First-principles data

## clean Ru(0001) surface, reaction Hf(NMe2)4 → Hf(NMe2)3* + NMe2* (Hf(NMe2)4 = tetrakis(dimethylamido)hafnium) at a full inhibitor layer of aniline (bound by aniline → C6H6N* + ½ H2; 1.9 per nm²), 1.57 nm² supercell, gas pressure 10 Pa
transition-state theory on r2SCAN+rVV10 results
remark: not checked against measurements; from a constrained structure, not a true saddle; with estimated vibrations
log10 of the net rate per site in s⁻¹ at 150 °C, for this reaction in the absence of competing ones: -9.3
log10 of the net rate per site in s⁻¹ at 250 °C, for this reaction in the absence of competing ones: -8.8
log10 of the net rate per site in s⁻¹ at 350 °C, for this reaction in the absence of competing ones: -8.6